Calculated properties

compound & case & method & remark & host-core-aligned shift of the valence band maximum (VBM) with doping [eV] & band-unfolding weight of the VBM state [%] & percentage contribution of hafnium to the valence band maximum (VBM) [%] & CBM shift upon doping, with host-core alignment [eV] & band-unfolding weight of the CBM state [%] & percentage contribution of hafnium to the conduction band minimum (CBM) [%] \\
\hline
MgZnO$_2$ (Pmc21) with 6.25% of the Mg sites occupied by Hf (1.3×10²¹ cm⁻³) & neutral dopants arranged periodically in an ordered alloy, fixed undoped r2SCAN cell, without spin-orbit interaction & HSE06 on r²SCAN geometries & not checked against measurements & -0.089 & 90 & 0.2 & -0.397 & 99 & 2.4 \\